Compound; Space group; System; Method; Result
RhCu5; P2/m; -; optB86b-vdW; "average DOS within approximately ±0.2 eV of the Fermi level 0.584 states/eV per atom; largest atomic spin magnetic moment 0.064 Bohr magnetons"
WRe2S4Se2; P-6m2; -; rev-vdW-DF2; average DOS within approximately ±0.2 eV of the Fermi level 0.657 states/eV per atom
rock-salt HgO; Fm-3m; started as rocksalt; r2SCAN meta-GGA; "average DOS within approximately ±0.2 eV of the Fermi level 0.375 states/eV per atom; mean Fermi speed 3.023 10⁵ m/s"
CaRh2Sn7; I4/mmm; -; HSE06 hybrid DFT; average DOS within approximately ±0.2 eV of the Fermi level 0.341 states/eV per atom
Ti2SiN; R-3m; on the lattice of Ti2GeN; r2SCAN-L; "average DOS within approximately ±0.2 eV of the Fermi level 0.750 states/eV per atom; mean Fermi speed 3.645 10⁵ m/s"
ScRh4In3; Pmmm; -; DFT (PBEsol); average DOS within approximately ±0.2 eV of the Fermi level 0.283 states/eV per atom
TaPt8; I4/mmm; -; r2SCAN meta-GGA; average DOS within approximately ±0.2 eV of the Fermi level 0.835 states/eV per atom
Ni2PdIn2; P3m1; on the lattice of Ni2CuIn2; DFT (PBEsol); "average DOS within approximately ±0.2 eV of the Fermi level 0.545 states/eV per atom; G_Hill 45.47 GPa; aggregate Young's modulus Y (VRH) 124.1 GPa; C11 205.6 GPa; C12 132.0 GPa; C13 99.48 GPa"
CoPt2Cu2; P-3m1; +1.2% uniaxial strain along [0001]; DFT (PBEsol); "average DOS within approximately ±0.2 eV of the Fermi level 0.799 states/eV per atom; spin polarisation near the Fermi level -54.30 %; largest atomic spin magnetic moment 1.844 Bohr magnetons; orbital moment m_orb of the most strongly magnetic element 0.104 Bohr magnetons; strain energy 1.568 meV atom⁻¹; σ_uniaxial (tensile > 0) 3.273 GPa"
ZrPt8; I4/mmm; -; OFR2; average DOS within approximately ±0.2 eV of the Fermi level 0.931 states/eV per atom
Eu3HgSTe3; R3m; +3% biaxial strain in the (11-20) plane; r2SCAN meta-GGA; "average DOS within approximately ±0.2 eV of the Fermi level 1.813 states/eV per atom; spin polarisation near the Fermi level 96.12 %; largest atomic spin magnetic moment 6.884 Bohr magnetons; strain energy 9.027 meV atom⁻¹; mean biaxial stress (tension positive) 1.651 GPa"
PtAuAs2; P-3m1; -; rMS-RPBEl; "average DOS within approximately ±0.2 eV of the Fermi level 0.452 states/eV per atom; mean Fermi speed 6.057 10⁵ m/s"
LaPd2Zn2; I4/mmm; -; DFT-LDA; average DOS within approximately ±0.2 eV of the Fermi level 0.481 states/eV per atom
Co4PtAl5; P4/mmm; -1.6% biaxial strain in the (001) plane; optB88-vdW; average DOS within approximately ±0.2 eV of the Fermi level 0.305 states/eV per atom
Ti2Mo5Co; Pmmm; +3% uniaxial strain along [100]; r2SCAN meta-GGA; "average DOS within approximately ±0.2 eV of the Fermi level 0.711 states/eV per atom; spin polarisation near the Fermi level 16.45 %; largest atomic spin magnetic moment 1.550 Bohr magnetons; strain energy 10.84 meV atom⁻¹; σ_uniaxial (tensile > 0) 7.644 GPa"
Zn3N2; Fmmm; -1.2% uniaxial strain along [001]; MGGAC; average DOS within approximately ±0.2 eV of the Fermi level 0.055 states/eV per atom
ZnIr2Ge; Fm-3m; -; vdW-DF2; "average DOS within approximately ±0.2 eV of the Fermi level 0.337 states/eV per atom; mean Fermi speed 3.547 10⁵ m/s; G_Hill 26.96 GPa; aggregate Young's modulus Y (VRH) 76.33 GPa; C11 182.9 GPa; C12 134.4 GPa"
HfSnMnN; Cmcm; -; MS-B86bl; average DOS within approximately ±0.2 eV of the Fermi level 0.781 states/eV per atom
Sc2Rh6B; Fm-3m; -; r2SCAN-L; average DOS within approximately ±0.2 eV of the Fermi level 0.681 states/eV per atom
TiAu2Zn; P4/mmm; -; WC; "average DOS within approximately ±0.2 eV of the Fermi level 0.657 states/eV per atom; mean Fermi speed 5.010 10⁵ m/s; spin polarisation near the Fermi level 16.53 %; largest atomic spin magnetic moment 0.557 Bohr magnetons"
epsilon-dititanium nitride; P4_2/mnm; +1.5% shear strain between [110] and [001]; DFT-LDA; "average DOS within approximately ±0.2 eV of the Fermi level 0.470 states/eV per atom; strain energy 1.272 meV atom⁻¹; shear component of the stress tensor 2.309 GPa"
LaIrCoO6; P312; at 4 GPa; optB88-vdW; "average DOS within approximately ±0.2 eV of the Fermi level 0.539 states/eV per atom; spin polarisation near the Fermi level 8.02 %; largest atomic spin magnetic moment 0.915 Bohr magnetons"
FeCoIn; I4mm; -; WC; "average DOS within approximately ±0.2 eV of the Fermi level 0.745 states/eV per atom; mean Fermi speed 3.446 10⁵ m/s; spin polarisation near the Fermi level -48.12 %; largest atomic spin magnetic moment 2.449 Bohr magnetons; magnetocrystalline anisotropy energy (positive for an easy axis) -0.028 meV atom⁻¹; uniaxial magnetocrystalline anisotropy constant K_u (positive for easy axis) -0.323 MJ/m³"
Zr2Ni3Cu3; R32; -; r2SCAN meta-GGA; average DOS within approximately ±0.2 eV of the Fermi level 0.419 states/eV per atom